Simulation summary

Q: What does HSE06 + spin-orbit coupling give for In0.125Al0.875As0.625Sb0.375/In0.625Al0.125Ga0.25As on InP(001)?
A: The electron barrier from the first layer into the second is -0.866 eV, the hole barrier from the first layer into the second is 0.008 eV, the calculated first layer's gap is 1.588 eV and the calculated second layer's gap is 0.730 eV.

Q: What does r2SCAN+rVV10 give for the hexagonal YCo5(0001)/rhombohedral Sb2Te3(0001) interface (remark: this method failed a lab check: work of separation)?
A: The work of separation is 2.11 J/m².